Computed values

Co4NiSi5 [P4/m] by HSE06 hybrid DFT (remark: doubtful) → mean atomic volume 10.6 Å³ per atom
HgSnBi2 [P4/mmm] by HSE06 hybrid DFT (remark: doubtful: it includes the strain energy of another functional's geometry) → energy relative to the Fm-3m ordering -18.42 meV per atom
C5H10N2NiO8 [P-1], under an applied pressure of 2 GPa by HSE06 hybrid DFT → magnetization M 0.08 μB per atom
La3BiSe2 [P-3m1], (0001)-plane biaxial strain: +1% by BEEF-vdW → mean atomic volume 31.9 Å³ per atom
lapieite (CuNiSbS3), (001) in-plane biaxial strain of +1%, no out-of-plane cell relaxation by DFT (PBEsol) → strain energy Es 1.256 meV per atom, mean in-plane normal stress in the tension-positive convention 1.276 GPa
Ti2FeCo2 [Immm] by DFT (PBEsol) → volumetric mass density 7.025 g cm⁻³, nearest-neighbor distance averaged over all atoms 2.316 Å, unit-cell parameter a 3.873 Å, length of lattice vector b 4.683 Å, length of lattice vector c 7.023 Å, mean distance between the titanium site and the 15 closest atoms 2.793 Å
BaCdO2 [P4/nmm] by mBJ (remark: doubtful) → hole conductivity effective mass (directional harmonic mean) 1.299 mₑ
Nb2WMoCo8 [P3m1] by DFT (PBEsol) → mean atomic volume 11.9 Å³ per atom